The basal ⟨a⟩ edge dislocation in Ti (P63/mmc) (Burgers vector 1/3⟨11-20⟩, line along ⟨1-100⟩, glide plane (0001), dipole array with cores 25 Å apart) was studied in DFT (PBEsol) (remark: not checked against measurements), where its (ΔV/V_bulk)_min of the atomic Voronoi cells at the core equals -5.6 %, its maximum Voronoi volumetric strain of an atom in the core, relative to bulk equals 11.1 % and its 25%-to-75% width of the edge component of the disregistry equals 7.3 Å.
Within r2SCAN+rVV10, an O atom (bonded to C, and to Ti of the surface) of intact adsorbed hexafluoroacetylacetone (enol) on TiSi2(001) (Strukturbericht C54, clean surface) (adsorption density 0.64 nm⁻²) (remark: the thin slab distorts; the surface is metastable, as it has a lower form) is found to have an oxygen–carbon bond length of 1.31 Å, a bond length between adsorbate O and surface Ti of 1.91 Å and a vertical offset Δz from the highest non-H atom of the pre-adsorption surface of 2.0 Å.
Within optB88-vdW//rev-vdW-DF2, CNH adsorbed on Si-terminated TiSi(210) (axes b < c < a) (remark: the same calculation in rev-vdW-DF2 missed its lab check) is found to have a ΔE_f (vs. CH4(g), NH3(g), H2(g)) of 1.71 eV.
the gas-phase reaction In(NEtMe)3 → InH(NEtMe)2 + MeN=CHMe was studied in PBE0-D3(BJ) (remark: not checked against measurements), where its reaction enthalpy change, ΔH_rxn (298 K) equals 73.2 kJ mol⁻¹ and its ΔS_rxn at 298 K and 1 bar equals 186 J/(mol K).
Within B2GP-PLYP-D3(BJ)//ωB97X-D3(BJ), gaseous Te(SiMe3)F (name: fluoro(trimethylsilyl)tellurium) (remark: not checked against measurements) is found to have an IP_vert of 8.20 eV, an adiabatic ionization potential of 7.95 eV, a vertical electron affinity EA_v of 0.48 eV, an adiabatic EA (anion rearranges during geometry optimization) of 1.91 eV and a vertical electron detachment energy of the rearranged anion of 3.29 eV.
The recoil ejection of SiH from the surface of H-terminated Si0.5Ge0.5(100)-(2×1) (one H per dimer atom) (kick 25° from the outward normal at a random open azimuth to the group SiH as a whole, which has 3 Si-Ge bonds to the surface and whose Si lies 1.47 Å below the highest atom, 1.22 nm² cell at 0 K) was studied in PBEsol on r2SCAN geometries (remark: not checked against measurements), where its rigid separation energy of neutral SiH from the surface (no atoms relaxed) equals 6.53 eV.
Within PBEsol ΔSCF on HSE06 geometries, an O atom (bonded to 3 Hf at 2.08 to 2.17 Å; 0.8 Å into the amorphous HfO2 from the interface) in a stack of amorphous HfO2 on amorphous In3GaZn2O8 (remark: atoms' shifts narrowly missed their lab check; one small model of the interface; includes this model's interface dipole) is found to have an O 1s binding energy shift relative to the average inside the amorphous In3GaZn2O8 of -0.05 eV, a ΔE_B(O 1s, initial state) relative to the amorphous In3GaZn2O8 interior mean of -0.18 eV and an O 1s final-state shift vs. the mean BE inside the a-In3GaZn2O8 layer of 0.13 eV.
the gas-phase reaction TiCp2Me2 + H2O → TiCpMe2(OH) + CpH was studied in transition-state theory on ωB97M(2)//PBE0-D3(BJ) (remark: not checked against measurements; the barrier from the reactants' complex may be much higher), where its log10 of the effective first-order rate constant in s⁻¹ for 100 Pa of coreactant at 200 °C equals -10.0, its log10 of the effective first-order rate constant in s⁻¹ for 100 Pa of coreactant at 300 °C equals -7.7 and its log10 of the effective first-order rate constant in s⁻¹ for 100 Pa of coreactant at 400 °C equals -6.1.